{"compound": "RbKTc2O8", "space_group": "I-4", "method": "SevenNet-l3i5 (machine-learned potential)", "ΔHf [eV per atom]": -1.70}
{"compound": "TaGe2", "space_group": "P6222", "method": "PBEsol", "ΔHf [eV per atom]": -0.33}
{"compound": "Na4TlCl4Br", "space_group": "R-3m", "method": "PBE", "remark": "doubtful: it includes the strain energy of another functional's geometry", "ΔHf [eV per atom]": -1.63}
{"compound": "Ge2PBr", "space_group": "Pmn21", "system": "nanosheet, 1-layer-thick film", "method": "rev-vdW-DF2", "ΔHf [eV per atom]": -0.25}
{"compound": "CuGaI4", "space_group": "C2/m", "system": "sheet, 1 layer", "method": "PBEsol+D3", "remark": "doubtful: it includes the strain energy of another functional's geometry", "ΔHf [eV per atom]": -0.50}
{"compound": "In3Ag", "space_group": "I4/mmm", "method": "PBE", "ΔHf [eV per atom]": 0.04}
{"compound": "In3AlO6", "space_group": "Cm", "method": "PBE+D3(BJ)", "remark": "doubtful: it includes the strain energy of another functional's geometry", "ΔHf [eV per atom]": -1.86}
{"compound": "GeBi2Se2Te2", "space_group": "R3m", "system": "nanosheet, 1-layer-thick film", "method": "r2SCAN+rVV10", "remark": "doubtful: it includes the strain energy of another functional's geometry", "ΔHf [eV per atom]": -0.24}
{"compound": "In3P2As", "space_group": "C2221", "method": "PET-MAD-S 1.6 (machine-learned potential)", "ΔHf [eV per atom]": -0.38}
{"compound": "NbSnSe2Te2", "space_group": "P2/m", "system": "sheet, 1 layer", "method": "PET-OMat-S (machine-learned potential)", "remark": "doubtful: it includes the strain energy of another functional's geometry", "ΔHf [eV per atom]": -0.37}
{"compound": "ordered GeS0.4Te0.6", "space_group": "Cm", "method": "PET-OMAD-S (machine-learned potential)", "ΔHf [eV per atom]": -0.15}
{"compound": "Al2CS", "space_group": "R3m", "method": "PBEsol", "ΔHf [eV per atom]": 0.05}